- non-crystalline In–Ga–Zn oxide with [In]:[Ga]:[Zn] = 2:1:1, Ga atom (neighbours O at 1.84, 1.86, 1.86 and 1.87 Å; nearest metal In at 2.94 Å), defect-free, quenched sample 7: LAK ΔSCF on r2SCAN geometries (remark: not checked against measurements; a learned potential made the glass) Ga 2p core-level binding energy shift relative to the Ga average in the defect-free film -0.15 eV